{"compound": "TiTa₄W₃ (010) surface", "space_group": "Pmmm", "system": "TiTa₂W-terminated, with Ta₂W₂ beneath", "method": "r²SCAN", "WF [eV]": 4.72}
{"compound": "Mn₃Sn₂Ge (0001) surface", "space_group": "P6/mmm", "system": "Mn₃Ge-terminated, with 2 Sn beneath", "method": "r²SCAN", "WF [eV]": 4.43}
{"compound": "CuAu-ordered GaAs₀.₅P₀.₅", "system": "P vacancy", "method": "HSE06", "remark": "further charges may be stable", "transition level ε(3+/1+) measured from the VBM [eV]": 0.15, "transition level ε(3+/1+) measured down from the CBM [eV]": 1.75, "transition level ε(1+/1-) measured from the VBM [eV]": 1.03, "transition level ε(1+/1-) measured down from the CBM [eV]": 0.87, "transition level ε(1-/3-) measured from the VBM [eV]": 1.82, "transition level ε(1-/3-) measured down from the CBM [eV]": 0.07}
{"compound": "SrAg₂V₄O₁₂ (110) surface", "space_group": "P4/nbm", "system": "terminated by a half layer of SrAg, with 2 O beneath", "method": "r²SCAN", "surface energy [J/m2]": 0.71}
{"compound": "pyrope garnet Mg₃Al₂Si₃O₁₂", "system": "B on the Si site", "method": "r2SCAN with HSE06 band edges", "remark": "further charges may be stable", "emission bandwidth at 300 K for electron capture by a center of charge 0 [eV]": 0.95}
{"compound": "Ca2ScSbO6", "space_group": "P21/c", "system": "Sc on Sb's site, in the growth that favours it most", "method": "r2SCAN with HSE06 band edges", "remark": "further charges may be stable", "defect formation energy at mid-gap [eV]": 0.23}
{"compound": "BiCuSF₂ (100) surface", "space_group": "Cmcm", "system": "BiCuSF₂-terminated, with BiCuSF₂ beneath", "method": "r²SCAN", "outward relaxation of surface Cu atoms relative to the slab center [angstrom]": -0.18, "outward relaxation of surface S atoms relative to the slab center [angstrom]": 0.15, "outward relaxation of surface Bi atoms relative to the slab center [angstrom]": -0.27, "outward relaxation of surface F atoms relative to the slab center [angstrom]": -0.09}
{"compound": "ordered TiPtSn₀.₅Si₀.₅", "space_group": "Pm", "system": "Ti vacancy, 1b position, fractional coordinates 0.63, 0.5, 0.88", "method": "r2SCAN with HSE06 band edges", "transition level ε(1-/2-) measured from the VBM [eV]": 0.53, "transition level ε(1-/2-) measured down from the CBM [eV]": 0.90, "transition level ε(2-/3-) measured from the VBM [eV]": 0.67, "transition level ε(2-/3-) measured down from the CBM [eV]": 0.77, "transition level ε(3-/4-) measured from the VBM [eV]": 0.77, "transition level ε(3-/4-) measured down from the CBM [eV]": 0.67}
{"compound": "FePtTe₄", "space_group": "P2/m", "method": "r2SCAN+rVV10", "area-normalized exfoliation energy [meV/Å²]": 30.5, "exfoliation energy [meV per atom]": 137, "N(E_F) of the monolayer [per eV per atom]": 0.29, "monolayer band overlap [eV]": 0.43, "work function W of the 2D sheet [eV]": 4.83}
{"compound": "La₂Ni₂In", "space_group": "Pbam", "system": "dilute limit of Al doping", "method": "r²SCAN", "remark": "it replaces In", "solution energy at the solubility limit [eV]": 0.42, "solute relaxation volume [Å³ per solute atom]": -4.8}
{"compound": "Cu5Zn2Ga2", "space_group": "C2/m", "system": "(010) surface, ending in Cu5Zn2Ga2 over Cu5Zn2Ga2", "method": "r²SCAN", "direction-averaged surface stress (tensile positive) [N/m]": 1.8}
{"compound": "petedunnite (CaZnSi2O6)", "space_group": "C2/c", "system": "Ho on Ca's site", "method": "r2SCAN with HSE06 band edges", "remark": "further charges may be stable; 4f levels left out", "transition level ε(1+/1-) measured from the VBM [eV]": 5.62, "transition level ε(1+/1-) measured down from the CBM [eV]": 0.55}